Formula  Symmetry  Case  Theory  Remark  Result
CdCoS2 (cadmium cobalt sulfide)  R-3m, No. 166  -  hybrid DFT (HSE06)  -  computed minimum vertical gap between the valence and conduction bands 1.49 eV; computed E_gap with SO coupling 1.49 eV
Gd3YO6 (gadolinium yttrium oxide)  R-3, No. 148  -  DFT (r2SCAN)  -  crystal density 7.00 g/cc; energy above the convex hull of competing phases 15 meV/atom; atomisation energy per atom 7.07 eV per atom
sodium pentafluoroorthotellurate (NaTeOF5)  P4/n, No. 85  -  r2SCAN+rVV10  -  atomic volume 14 Å^3/atom
Sc2Ge3Br12  P-31m, No. 162  -  r2SCAN+rVV10  -  shear modulus 10 GPa; elastic modulus 24 GPa
RhPt2As4P2  Pbca  slab: large  DFT (r2SCAN)  −0.41 eV and −0.46 eV on other faces  sulfur adsorption energy calculated with the r²SCAN functional 0.03 eV
intermetallic Fe6CoAl  P4/mmm, No. 123  -  DFT (r2SCAN)  -  bulk modulus B0 174 GPa
La2OCl4  P21/m, No. 11  -  DFT (r2SCAN)  -  crystal density 4.37 g/cc; energy above the convex hull of competing phases 56 meV/atom; atomisation energy per atom 5.32 eV per atom
ZrOSe  P213, No. 198  -  r2SCAN+rVV10  -  bulk modulus B0 138 GPa
Li2MgSiTe3Se  Pc, No. 7  -  DFT (r2SCAN)  -  crystal density 3.77 g/cc; energy above the convex hull of competing phases 8 meV/atom; atomisation energy per atom 3.21 eV per atom
intermetallic Ho3Pt2  C2/m, No. 12  -  DFT (r2SCAN)  4f moments left out  maximum local magnetic moment 0.06 μB; magnetisation μ0M 0.03 T; spin polarization ratio at the Fermi energy (absolute value) 15 %
Zr4V4Ge3Si  Pmmn, No. 59  -  DFT (r2SCAN)  -  net magnetic moment μ 0.0 Bohr magnetons per atom
Y3MgONSe3  P21/m  (112) surface  DFT (r2SCAN)  -  r2SCAN molecular adsorption energy of H2 -0.15 eV
Li9Sr8MgGa8Al12Si2N31  P1  -  DFT (r2SCAN)  -  crystal density 4.25 g/cc; energy above the convex hull of competing phases 53 meV/atom; atomisation energy per atom 4.64 eV per atom
Ba2Ca13Ti15Tc2O48  P1  -  DFT (r2SCAN)  -  crystal density 4.49 g/cc; energy above the convex hull of competing phases 57 meV/atom; atomisation energy per atom 6.40 eV per atom
SbTe2  P-3m1, No. 164  -  rev-vdW-DF2  -  computed electronic band gap 0.0 eV
GaAl2C (gallium aluminum carbide)  P63/mmc, No. 194  -  DFT (r2SCAN)  -  net magnetic moment μ 0.0 Bohr magnetons per atom
Y2C electride  R-3m  -  r2SCAN+rVV10  -  shear modulus 33 GPa; elastic modulus 86 GPa
CsNdMgTe3 (cesium neodymium magnesium telluride)  Cmcm, No. 63  -  vdW-DF-cx  -  atomic volume 38 Å^3/atom
CuBSe2  Pna21  -  HSE06+D3  -  formation energy -0.2 eV per atom
Ti11Mo5N15 (titanium molybdenum nitride)  P4mm, No. 99  -  DFT-PBEsol  -  atomic volume 10 Å^3/atom
Na4HgTe2  P4/mmm  -  G0W0 with spin-orbit coupling  -  computed electronic band gap 1.8 eV
PdGe2 (palladium germanide)  Fm-3m, No. 225  -  DFT (r2SCAN)  -  crystal density 7.69 g/cc; energy above the convex hull of competing phases 148 meV/atom; atomisation energy per atom 4.08 eV per atom; DOS at the Fermi level 0.34 per eV per atom
HfZr2WC4  R-3m  -  DFT (r2SCAN)  -  crystal density 10.15 g/cc; energy above the convex hull of competing phases 63 meV/atom; atomisation energy per atom 7.78 eV per atom; DOS at the Fermi level 0.24 per eV per atom
intermetallic TaW2(11-20) surface  P-3m1, No. 164  -  DFT (r2SCAN)  -  workfunction 4.8 eV